Computed values

According to HSE06 on r2SCAN+rVV10 geometries, polar orthorhombic (Pca21) Hf0.5Zr0.5O2 ((011) film at -2% biaxial strain, one quasi-random Hf16Zr16O64 cell) (remark: not checked against measurements) has a theoretical band gap Eg of 5.70 eV.